* MoSe<sub>4</sub>Ta (space group P-3m1, No. 164), +1.5% biaxial strain parallel to (0001), zero out-of-plane strain: PBE+D3(BJ) average nearest-neighbour interatomic distance 2.573 angstrom, shortest Se–neighbor distance in the first coordination shell 2.554 angstrom, maximum distance from Se to its first-shell neighbors 2.593 angstrom
* Ni<sub>3</sub>Pd<sub>3</sub>Rb<sub>4</sub>S<sub>8</sub> (space group C2, No. 5), +2% biaxial strain parallel to (001), zero out-of-plane strain: DFT-r2SCAN average nearest-neighbour interatomic distance 2.530 angstrom, shortest Pd–neighbor distance in the first coordination shell 2.349 angstrom, maximum distance from Pd to its first-shell neighbors 2.374 angstrom
* Al<sub>2</sub>As<sub>3</sub>Sc (space group P-6m2, No. 187), lattice fixed to that of ScAl<sub>2</sub>P<sub>3</sub>: DFT-PBE average nearest-neighbour interatomic distance 2.551 angstrom, As-site bond length averaged over the 6 nearest neighbours 2.581 angstrom
* CuO<sub>2</sub>Zn (space group P4/mmm, No. 123): DFT-PBEsol average nearest-neighbour interatomic distance 2.107 angstrom, lattice constant a 2.989 angstrom, unit-cell parameter c 4.214 angstrom, Cu-site bond length averaged over the 6 nearest neighbours 2.111 angstrom
* TiZrO4 (space group P21), on the lattice of HfZrO4: DFT-PBE average nearest-neighbour interatomic distance 1.959 angstrom, Ti-site bond length averaged over the 7 nearest neighbours 2.139 angstrom
* Ga6AsN5 (space group P31m), +2.4% biaxial strain in the (0001) plane, other dimensions held: DFT-PBEsol average nearest-neighbour interatomic distance 2.019 angstrom, shortest Ga–neighbor distance in the first coordination shell 1.962 angstrom, maximum distance from Ga to its first-shell neighbors 2.094 angstrom
* O<sub>9</sub>TeW<sub>2</sub> (space group Cmmm, No. 65), strained +4.5% in shear between [100] and [001]: DFT-PBE average nearest-neighbour interatomic distance 1.917 angstrom, shortest W–neighbor distance in the first coordination shell 1.916 angstrom, maximum distance from W to its first-shell neighbors 1.920 angstrom
* MoReS2Se2 (space group P-6m2), +1.6% biaxial strain in the (0001) plane, other dimensions held: PBE+D3(BJ) average nearest-neighbour interatomic distance 2.475 angstrom, shortest Se–neighbor distance in the first coordination shell 2.535 angstrom, maximum distance from Se to its first-shell neighbors 2.535 angstrom
* PtCo3GeS2 (space group R-3m), on the lattice of PtCo3SnS2: DFT-PBEsol average nearest-neighbour interatomic distance 2.278 angstrom, Ge-site bond length averaged over the 8 nearest neighbours 2.645 angstrom
* Ba4PbHf5O15 (space group P4/mmm), on the lattice of Ba4PbTi5O15: DFT-r2SCAN average nearest-neighbour interatomic distance 2.155 angstrom, Hf-site bond length averaged over the 6 nearest neighbours 1.993 angstrom
* FeGaMo (space group I4mm, No. 107), +3.6% [001] uniaxial strain, lateral dimensions fixed: DFT-PBEsol (remark: doubtful) average nearest-neighbour interatomic distance 2.526 angstrom, shortest Ga–neighbor distance in the first coordination shell 2.513 angstrom, maximum distance from Ga to its first-shell neighbors 3.093 angstrom
* Ba<sub>2</sub>O<sub>6</sub>ScTa (space group P4/mmm, No. 123), lattice fixed to that of Ba<sub>2</sub>AlTaO<sub>6</sub>: DFT-PBE average nearest-neighbour interatomic distance 2.135 angstrom, Sc-site bond length averaged over the 6 nearest neighbours 2.049 angstrom
* C<sub>2</sub>Ge<sub>2</sub>PbSi<sub>3</sub> (space group P3m1, No. 156), lattice fixed to that of SnSi<sub>3</sub>C<sub>2</sub>Ge<sub>2</sub>: rev-vdW-DF2 average nearest-neighbour interatomic distance 2.222 angstrom, first-shell ⟨d⟩ at the Pb site 3.115 angstrom
* ScPb2BiO6 (space group Pmm2), on the lattice of ScPb2NbO6: DFT-r2SCAN average nearest-neighbour interatomic distance 2.098 angstrom, Bi-site bond length averaged over the 5 nearest neighbours 2.037 angstrom
* HfTaMoC3 (space group C2/c), +2% uniaxial strain along [010], other dimensions held: DFT-PBE average nearest-neighbour interatomic distance 2.231 angstrom, shortest C–neighbor distance in the first coordination shell 2.219 angstrom, maximum distance from C to its first-shell neighbors 2.320 angstrom
* BiS<sub>3</sub>Sc, freestanding sheet: DFT-PBE average nearest-neighbour interatomic distance 2.564 angstrom, thickness between the outermost atoms 7.037 angstrom, lattice constant a 3.686 angstrom, b 14.30 angstrom, Sc-site bond length averaged over the 3 nearest neighbours 2.505 angstrom